DFT results

Task: estimate the SCAN result for Cu4PtLa (P-6m2, #187).
Answer: volume 16 Å³/atom

Task: estimate the PBEsol result for Cd3Be2STe4 (Imm2, #44) (under 4 GPa).
Answer: computed band gap 1.1 eV

Task: estimate the HSE06 result for AlZn2MgCa (I-4m2, #119) (-1.5% isotropic strain within the (001) plane).
Answer: density of states within about 0.2 eV of the Fermi level 0.418 states/eV per atom and mean in-plane stress, positive in tension -0.979 GPa

Q: What does rVV10 give for NiC2N2SeS (Cm, #8) (+3% strain applied along the [010] axis)?
A: The volume is 17 Å³/atom.

Q: What does r²SCAN give for Ca4SeSF4 (C2/m, #12)?
A: The computed band gap is 3.6 eV.

Q: What does AM05 give for Ga2In2N3Sb (R3m, #160)?
A: The density of states within about 0.2 eV of the Fermi level is 0.142 states/eV per atom.

Q: What does DD-RSH-CAM give for AlB5N6 (P3m1) (+0.75% biaxial strain in the (0001) plane)?
A: The computed smallest direct gap is 7.370 eV.

Q: What does HSE06 give for NaTe (P-1, #2)?
A: The computed smallest direct gap is 1.369 eV.

Q: What does HISS give for Gd2In (P63/mmc)?
A: The density of states within about 0.4 eV of the Fermi level is 0.665 states/eV per atom, the spin polarisation near the Fermi level is 48.03 % and the largest spin moment on one atom is 7.455 μB.

Task: estimate the r²SCAN+D3(BJ) result for Cu3Pt2 (R-3m, #166).
Answer: formation energy -0.1 eV/atom

Q: What does rVV10 give for Zr2HfS3Se3 (P3m1, #156)?
A: The shear modulus (Hill average) is 23.37 GPa, the Young's modulus (Hill average) is 57.98 GPa, the elastic constant C11 is 119.9 GPa, the elastic constant C12 is 26.04 GPa and the elastic constant C13 is 11.39 GPa.

Task: estimate the PBEsol result for Rh3AuAl4 (P4/mmm).
Answer: lowest optical phonon at the zone centre (negative if imaginary) 43.44 cm⁻¹

Q: What does r²SCAN give for Si2MoVN4 (P3m1, #156)?
A: The density is 5.121 g/cm³, the mean distance to the nearest neighbour is 1.952 Å, the lattice constant a is 2.810 Å, the lattice constant c is 12.29 Å and the mean distance from the Si site to its 6 nearest neighbours is 2.155 Å.

Q: What does r²SCAN+rVV10+SOC give for Cu4Zn2Si2Se7S (Pm) (remark: doubtful: it includes the strain energy of another functional's geometry)?
A: The energy of mixing from Cu2ZnSiS4 and Cu2ZnSiSe4 in the Pmn21 structure is 0.506 meV/atom.

Task: estimate the TPSS result for Mn3Sc2HfGe3 (Amm2, #38).
Answer: net magnetic moment 0.9 μB/atom

Q: What does r²SCAN give for Zn2Ba2AsSbF2 (P4mm, #99) (uniaxially strained by -1.5% along [100], zero transverse strain)?
A: The energy relative to the unstrained cell is 1.760 meV/atom and the uniaxial stress, positive in tension is -1.676 GPa.

Q: What does r²SCAN give for BaN6 (Fddd)?
A: The lowest optical phonon at the zone centre (negative if imaginary) is 48.98 cm⁻¹.

Q: What does r²SCANh give for GeSi7 (P3m1, #156) (-0.5% isotropic strain within the (10-10) plane)?
A: The computed smallest direct gap is 1.623 eV.

Task: estimate the optB86b-vdW result for MoTa4NbC6 (P3m1).
Answer: density of states within about 0.4 eV of the Fermi level 0.389 states/eV per atom

Q: What does HSE06 give for C15 V2Hf (Fd-3m, #227)?
A: The computed band gap is 0.0 eV.
When V2Hf (Fd-3m) is measured, the band gap is 0 eV (C15 Laves (MgCu2 type), a metal, no gap).

Q: What does SevenNet-0 (machine-learned potential) give for PbSnGe3Si3 (Pm, #6) (+0.8% isotropic strain within the (001) plane)?
A: The volume is 26 Å³/atom.

Task: estimate the r²SCAN+D4 result for In5As2Sb3 (Imm2, #44).
Answer: volume 32 Å³/atom

Q: What does PBEsol give for CdPbCaO2I2 (Cm, #8)?
A: The hole mass (harmonic mean over directions) is 0.968 m_e, the shear modulus (Hill average) is 15.51 GPa, the Young's modulus (Hill average) is 40.27 GPa, the highest zone-centre vibration of the computed cell is 472.1 cm⁻¹, the Poisson's ratio (Hill average) is 0.298 and the longitudinal speed of sound in a polycrystal is 2.905 km/s.

Task: estimate the r²SCAN result for PtLuP (P-6m2, #187) (same cell size and shape as YPtP).
Answer: mean distance to the nearest neighbour 2.603 Å and mean distance from the Lu site to its 12 nearest neighbours 3.073 Å